dimerized Ge(100) (2×1) with a single H chemisorbed on every dimer atom, recoil ejection of Ge from the surface, Ge launched straight out along the surface normal, E_recoil = 10.96 eV, 4×Ge-Ge bonds, 2.72 Å under the highest atom, A = 1.28 nm², T = 0 K, one run by r²SCAN molecular dynamics → force pulling the Ge back (at 268.82 fs) 0.25 eV/Å